{"compound": "B2 ScZn(110) surface", "system": "t_film = 7.0 Å", "method": "LDA", "remark": "doubtful: it includes the strain energy of another functional's geometry", "surface energy [J/m2]": 1.7}
{"compound": "TlCoBiCl6", "space_group": "P312", "system": "(11-20) surface, 13.4 Å film", "method": "HISS", "largest spin moment on one atom [μB]": 2.755}
{"compound": "Sr2Au2Ge3", "space_group": "Cmcm, #63", "method": "LDA", "remark": "doubtful: it includes the strain energy of another functional's geometry", "energy of formation [eV/atom]": -0.6}
{"compound": "Co2HfSi2", "space_group": "I4/mmm, #139", "system": "Ir_Co, 1 out of 10", "method": "mBEEF", "density of states within about 0.4 eV of the Fermi level [states/eV per atom]": 0.431}
{"compound": "Mn6GeGa", "space_group": "Amm2, #38", "method": "optB88-vdW", "net moment [μB/atom]": 1.1}
{"compound": "Ga3AlN2P2", "space_group": "Amm2, #38", "system": "neutral Al_Ga (site 2 of 2), 32-atom cell, μ_i = μ_i(pure element)", "method": "r²SCAN", "defect formation energy [eV]": -1.1}
{"compound": "Ag2S2O7", "space_group": "P-1, #2", "method": "GGA-PBEsol", "lattice constant a [Å]": 6.855, "lattice constant b [Å]": 6.922, "lattice constant c [Å]": 6.977}
{"compound": "CrAsTe", "space_group": "Pca21, #29", "method": "HSE", "calculated band gap [eV]": 1.1}
{"compound": "Sc2Mn3Cd4", "space_group": "Fmmm, #69", "method": "r2SCAN+rVV10", "density of states within about 0.4 eV of the Fermi level [states/eV per atom]": 0.710, "spin polarisation near the Fermi level [%]": -37.90, "largest spin moment on one atom [μB]": 3.819}
{"compound": "CaFAt", "space_group": "P4/nmm, #129", "method": "r2SCAN+D3(BJ)", "calculated band gap [eV]": 3.8}
{"compound": "D022 MoNi3(100) surface", "system": "t_film = 7.1 Å", "method": "HSE", "calculated band gap [eV]": 0.0}
{"compound": "CsLiMnTe2", "space_group": "I-4m2, #119", "system": "Cr_Mn, 1 out of 5", "method": "r2SCAN+rVV10", "remark": "not the ground state", "net spin moment of the cell [μB]": 24, "largest spin moment on one atom [μB]": 4.520}